First-principles data

Crystal & Symmetry & System & Functional & Remark & Result \\
\hline
alpha-Al2O3 & R-3c & Bi on Al's site, charge +1, spin 1/2, about C3 symmetry, nucleus: O with 4 Al at 1.83 to 2.00 Å, 4.2 Å from the atom with the most spin, mean of 3 alike & DFT-HSE06 & the sign means little, as η is near 1 & ¹⁷O nuclear quadrupole coupling e²Qq/h -2.10 MHz; quadrupole asymmetry parameter 0.98 \\
monoclinic HfO$_{2}$ & P2$_{1}$/c & Si–In defect pair (Si$_\text{Hf}$–In$_\text{Hf}$), charge 0, spin 1/2, about C1 symmetry, nucleus: O with 1 Si at 1.83 Å and 2 Hf at 2.11 Å, 2.48 Å from the atom with the most spin & r2SCAN on HSE06 geometries & a lower, rearranged state exists & ¹⁷O nuclear quadrupole coupling e²Qq/h -2.72 MHz; Voronoi atomic spin population ρ 0.022 electrons \\
HfZrO$_{4}$ & Pc & Si–C defect pair (Si$_\text{Hf}$–C$_\text{O}$), polar orthorhombic phase, Hf and Zr in alternate (001) planes, charge -1, spin 1/2, on the O site with 2 Hf and 2 Zr at a mean 2.19 Å, about C1 symmetry, nucleus: O with 2 Zr at 2.12 to 2.26 Å and 2 Hf at 2.15 to 2.29 Å, 2.79 Å from the atom with the most spin & r2SCAN on HSE06 geometries & this charge is never the stable one & ¹⁷O nuclear quadrupole coupling e²Qq/h -1.07 MHz; Voronoi atomic spin population ρ 0.029 electrons \\
beta-Ga2O3 & C2/m & C on O's site next to Sn on Ga's site, charge 0, spin 1/2, on the Ga site with 6 O at a mean 2.00 Å and the O site with 3 Ga at a mean 1.87 Å, about Cs symmetry, nucleus: O with 3 Ga at 1.86 to 1.95 Å, 2.99 Å from the atom with the most spin, mean of 2 alike & r2SCAN on HSE06 geometries & this charge is never the stable one & ¹⁷O nuclear quadrupole coupling e²Qq/h 4.82 MHz; Voronoi atomic spin population ρ 0.013 electrons \\
monoclinic ZrO$_{2}$ & - & vacancy–Sr defect pair (V$_\text{O}$–Sr$_\text{Zr}$), charge +1, spin 1/2, on the O site with 3 Zr at a mean 2.09 Å, about C1 symmetry, nucleus: O with 3 Zr at 2.10 to 2.19 Å, 1 O at 2.24 Å and 1 Sr at 2.40 Å, 2.24 Å from the atom with the most spin & r2SCAN on HSE06 geometries & this charge is never the stable one & ¹⁷O nuclear quadrupole coupling e²Qq/h -2.76 MHz; Voronoi atomic spin population ρ 0.214 electrons \\
α-quartz SiO2 & P3221 & Ge on Si's site next to interstitial Na, charge 0, spin 1/2, about C1 symmetry, nucleus: O with 1 Si at 1.59 Å and 1 Ge at 1.82 Å, 1.82 Å from the atom with the most spin & DFT-HSE06 & this charge is never the stable one; the sign means little, as η is near 1 & ¹⁷O nuclear quadrupole coupling e²Qq/h -4.43 MHz; quadrupole asymmetry parameter 0.90 \\
HfSiO$_{4}$ & I4$_{1}$/amd & Y–Al defect pair (Y$_\text{Hf}$–Al$_\text{Si}$), charge -1, spin 1/2, about Cs symmetry, nucleus: O with 1 Al at 1.79 Å, 1 Hf at 2.26 Å and 1 Y at 2.28 Å, with the most spin & r2SCAN on HSE06 geometries & - & ¹⁷O nuclear quadrupole coupling e²Qq/h -12.9 MHz; Voronoi atomic spin population ρ 0.740 electrons \\
cubic Y2O3 & Ia-3 & Ge on Y's site next to interstitial H, charge -1, spin 1/2, on the Y site with 6 O at a mean 2.28 Å, about C1 symmetry, nucleus: O with 3 Y at 2.19 to 2.21 Å, 3.01 Å from the atom with the most spin & r2SCAN on HSE06 geometries & this charge is never the stable one & ¹⁷O nuclear quadrupole coupling e²Qq/h -0.69 MHz; Voronoi atomic spin population ρ 0.017 electrons \\
rock-salt MgO & - & Ti–Al defect pair (Ti$_\text{Mg}$–Al$_\text{Mg}$), charge +1, spin 1, about C2v symmetry, nucleus: O with 5 Mg at 2.05 to 2.11 Å and 1 Ti at 2.17 Å, 2.17 Å from the atom with the most spin, mean of 2 alike & r2SCAN on HSE06 geometries & - & ¹⁷O nuclear quadrupole coupling e²Qq/h 0.30 MHz; Voronoi atomic spin population ρ 0.050 electrons \\